According to detailed balance with unit sticking on RPBE//rev-vdW-DF2, AlH2(acac)* on Al–Ru-terminated RuAl(110) (acac: acetylacetonate) (remark: the same calculation in rev-vdW-DF2 missed its lab check on binding energies) has a base-10 logarithm of the desorption rate constant in s⁻¹ at 200 °C of -12.1, a base-10 logarithm of the desorption rate constant in s⁻¹ at 300 °C of -6.9 and a base-10 logarithm of the desorption rate constant in s⁻¹ at 400 °C of -3.3.